Q: What does GW (G0W0 from PBE) give for Al4P3As (space group Amm2) (-1% biaxial strain in the (001) plane) (remark: doubtful: the step to a band edge, which was taken from another method's bands, may not hold here)?
A: The calculated band gap is 1.98 eV.

Q: What does rigid-ion Morse (force field) give for germania (GeO2) (space group P-3m1) (remark: doubtful: it includes the strain energy of another functional's geometry)?
A: The energy relative to the rutile structure is 649.3 meV/atom.

Task: estimate the PBEsol result for AuCoAs (space group P-62m) (at 7.5 GPa).
Answer: volume 14.2 Å³/atom

Task: estimate the PBE+U result for the gadolinium silver tin telluride Gd3AgSnTe7 (space group P6_3).
Answer: formation energy -1.14 eV/atom

Task: estimate the PBEsol result for MgSnH3 (space group Cmcm).
Answer: formation energy 0.24 eV/atom

Q: What does SevenNet-l3i5 (machine-learned potential) give for the sodium tantalum niobium oxide Na2TaNbO6 (space group R-3) (remark: without LO-TO splitting)?
A: The highest zone-center phonon is 888 cm-1.

Task: estimate the PBE result for the strontium manganese iron oxide Sr2MnFeO6 (space group P4/mmm).
Answer: volume 11.4 Å³/atom

Task: estimate the PET-OMat-S (machine-learned potential) result for the tin germanide SnGe7 (space group Pmm2) (+0.8% biaxial strain in the (001) plane).
Answer: energy relative to the unstrained cell 1.102 meV/atom and mean in-plane stress, positive in tension 0.897 GPa

Q: What does LDA give for intermetallic Nb2WMo (space group P2/m) (-3.6% biaxial strain in the (100) plane)?
A: The longest distance from W to its first shell of neighbours is 2.888 Å and the strain normal to the (100) plane is 5.080 %.

Task: estimate the WC result for Ba2ZrPbO6 (space group P4/mmm) (remark: doubtful: the gap is so narrow that the bands may be crossed or inverted).
Answer: calculated smallest direct gap 0.475 eV

Task: estimate the GFN1-xTB (tight binding) result for the tantalum molybdenum sulfide TaMo3S8 (space group P-6m2) (remark: without LO-TO splitting).
Answer: highest zone-center phonon 407 cm-1

Task: estimate the HSE06 result for an ultrathin sheet of bismuth indium selenide BiInSe3 (+1.5% biaxial strain in its plane) (remark: doubtful).
Answer: electron affinity 4.56 eV